Computed values

According to DFT-r2SCAN, C at the Σ19 (331)[1-10] symmetric tilt grain boundary in fcc Cu (interstitial dopant, areal concentration 0.9×10¹⁸ m⁻²) has a shortest C-Cu contact of 2.04 Å, a carbon solute charge by Bader partitioning of -1.03 e and an increase in normal expansion over the pure, solute-free grain boundary of 0.04 Å.